First-principles data

PBEsol gives the (0 0 1) face of orthorhombic Ca6Zn5Sn (Immm, No. 71) (7.7 Å film) a density of states within about 0.2 eV of the Fermi level of 0.799 states/eV per atom.
HSE06 gives rhombohedral SrIrZn2 (R-3m, No. 166) a density of states within about 0.2 eV of the Fermi level of 0.429 states/eV per atom and a mean Fermi velocity of 5.592 10⁵ m/s.
LDA gives the (0 1 0) face of orthorhombic Nb2WRuO8 (Cmmm, No. 65) (6.9 Å film) a density of states within about 0.2 eV of the Fermi level of 0.468 states/eV per atom.
vdW-DF3-opt2 gives the (0 1 0) face of orthorhombic Zn2Ga3Al3 (Immm, No. 71) (9.9 Å film) (remark: doubtful) a density of states within about 0.2 eV of the Fermi level of 0.383 states/eV per atom.
rev-vdW-DF2 gives a nanosheet of monoclinic MoReS3Se (P2/m, No. 10) (3 layers) a density of states within about 0.2 eV of the Fermi level of 0.506 states/eV per atom.
WC predicts that the (0001) face of hexagonal InSn3 (P63/mmc, No. 194) (5.5 Å film) (remark: doubtful) has a density of states within about 0.2 eV of the Fermi level of 0.524 states/eV per atom.
r²SCAN+D3(BJ) predicts that NbMoS2Se2 (Cm) has a density of states within about 0.2 eV of the Fermi level of 0.514 states/eV per atom.
r²SCAN+SOC predicts that monoclinic Au5Ga2Ge2 (C2/m, No. 12) has a density of states within about 0.2 eV of the Fermi level of 0.361 states/eV per atom.
SOGGA gives tetragonal TiTa8 (I4/mmm, No. 139) a density of states within about 0.2 eV of the Fermi level of 1.523 states/eV per atom.
optPBE-vdW gives a slab cut parallel to the (11-20) plane of vanadium aluminium carbide (V2AlC) (about 7 Å thick (on the ordered crystal's own axes), with Sn for the outermost Al) a density of states within about 0.2 eV of the Fermi level of 0.760 states/eV per atom.
optPBE-vdW predicts that the (110) surface of V5Sb4 (I4/m) (13.8 Å film) has a density of states within about 0.2 eV of the Fermi level of 0.756 states/eV per atom.
PBEsol gives a slab cut parallel to the (110) plane of Zr2TiCu (about 11 Å thick, with Mn for the outermost Cu) (remark: doubtful) a density of states within about 0.2 eV of the Fermi level of 1.249 states/eV per atom.